InAs (F-43m), in shear on (110) along [001], other stresses relaxed; HSE06 on r2SCAN geometries (remark: the same calculation in r2SCAN missed its lab check); τ_ideal (est. at r2SCAN γ_peak): 9.52 GPa